{"formula": "AuCd₂AlSe₄", "sg": "I4̄2m", "xc": "N12", "E_form [eV atom⁻¹]": -0.45}
{"formula": "Hf2PtSi2", "sg": "Immm", "xc": "r2SCAN+rVV10", "mean atomic volume [A^3/atom]": 16.3}
{"formula": "CaSrSeTe", "sg": "R3m", "xc": "SCAN", "mean atomic volume [A^3/atom]": 31.6}
{"formula": "YZrIr2Al", "sg": "I-4m2", "xc": "r2SCAN+SOC", "mean atomic volume [A^3/atom]": 19.9}
{"formula": "SrMoF6", "sg": "P312", "case": "+0.8% biaxial strain in the (11-20) plane", "xc": "DFT (PBEsol)", "mean atomic volume [A^3/atom]": 17.0}
{"formula": "MgAg₂SnS₄", "sg": "P4̄2m", "xc": "PET-OMat-S (machine-learned potential)", "single-crystal elastic constant C44 [GPa]": 21.99, "Voigt-Reuss-Hill Poisson ratio ν_VRH": 0.357, "v_L (polycrystal) [km s⁻¹]": 4.196, "transverse elastic wave velocity in the polycrystal [km s⁻¹]": 1.978, "elastic Debye temperature θ_D [K]": 228.5}
{"formula": "B₂PAs", "sg": "Pmc2₁", "case": "(001) biaxial strain, ε = +1.2%", "xc": "r2SCAN meta-GGA", "mean atomic volume [A^3/atom]": 12.9}
{"formula": "CaCd₂Zn₂Te₅", "sg": "R3m", "xc": "HSE06 hybrid DFT", "E_form [eV atom⁻¹]": -0.76}
{"formula": "KGe2H3O5", "sg": "P1", "xc": "r2SCAN meta-GGA", "mean atomic volume [A^3/atom]": 14.8}
{"formula": "CsLi₂AsBr₆", "sg": "R3̄", "xc": "PET-OMat-S (machine-learned potential)", "remark": "without LO-TO splitting", "highest-frequency Γ mode without LO–TO splitting [cm⁻¹]": 269}
{"formula": "Ta2NbAu", "sg": "P4/mmm", "xc": "PET-MAD-S 1.6 (machine-learned potential)", "remark": "without LO-TO splitting", "highest-frequency Γ mode without LO–TO splitting [cm⁻¹]": 217}
{"formula": "LiNi₂P₂", "sg": "I4/mmm", "case": "(001) biaxial strain, ε = +4.5%", "xc": "r2SCAN meta-GGA", "ε_⊥ (normal to the (001) plane) [%]": -3.169}
{"formula": "Zr₃CuAu₂Ga₃Sn₃", "sg": "P1̄", "case": "(010) biaxial strain, ε = -2%", "xc": "r2SCAN meta-GGA", "d_max from Au to its first coordination shell [angstrom]": 3.104, "ε_⊥ (normal to the (010) plane) [%]": 2.445}
{"formula": "NbNi2", "sg": "Immm", "xc": "DFT (PBEsol)", "mean atomic volume [A^3/atom]": 12.6}
{"formula": "Co₂ZnSi₂", "sg": "P4/mbm", "xc": "DFT-LDA", "electronic DOS in a window of about ±0.2 eV centered on the Fermi energy [states/eV per atom]": 0.355}
{"formula": "ZrV₅O₃", "sg": "P31m", "case": "lattice parameters set to ZrAg₅O₃ values", "xc": "r2SCAN meta-GGA", "remark": "without LO-TO splitting", "highest-frequency Γ mode without LO–TO splitting [cm⁻¹]": 335}
{"formula": "CdS", "sg": "P4₂/mnm", "xc": "DD-r2SCANH+SOC", "calculated electronic band gap [eV]": 2.87, "measured": "CdS (hexagonal, P63mc): band gap = 2.42 eV"}
{"formula": "ScInS₃", "sg": "P2₁/m", "xc": "HSE06+D3", "shortest In–X distance (X in the first shell) [angstrom]": 2.382, "d_max from In to its first coordination shell [angstrom]": 2.574}
{"formula": "Mo₂N", "sg": "Pmmn", "xc": "DFT (PBEsol)", "electronic DOS in a window of about ±0.2 eV centered on the Fermi energy [states/eV per atom]": 0.377, "ħω_p (directional average) [eV]": 4.374, "ρ × λ (directional average) [10⁻¹⁶ Ω m²]": 13.31}
{"formula": "Ta₂Co", "sg": "I4/mcm", "xc": "HSE06 hybrid DFT", "remark": "without LO-TO splitting", "highest-frequency Γ mode without LO–TO splitting [cm⁻¹]": 329}
{"formula": "ScGa₂Al₃", "sg": "P4̄m2", "xc": "r2SCAN+SOC", "E_form [eV atom⁻¹]": -0.24}
{"formula": "HgMn₃S₂Te₂", "sg": "Cm", "xc": "r2SCAN meta-GGA", "mean atomic volume [A^3/atom]": 26.8}
{"formula": "Pb₂CdS₃", "sg": "P3̄m1", "xc": "DFT (PBEsol)", "single-crystal elastic constant C13 [GPa]": 52.86, "single-crystal elastic constant C33 [GPa]": 94.88, "single-crystal elastic constant C44 [GPa]": 33.91, "Voigt-Reuss-Hill Poisson ratio ν_VRH": 0.326, "v_L (polycrystal) [km s⁻¹]": 3.749, "transverse elastic wave velocity in the polycrystal [km s⁻¹]": 1.904}
{"formula": "TiSi5C6", "sg": "P3m1", "xc": "PET-OMat-S (machine-learned potential)", "single-crystal elastic constant C44 [GPa]": 80.89, "Voigt-Reuss-Hill Poisson ratio ν_VRH": 0.235, "v_L (polycrystal) [km s⁻¹]": 10.49, "transverse elastic wave velocity in the polycrystal [km s⁻¹]": 6.170, "elastic Debye temperature θ_D [K]": 916.7}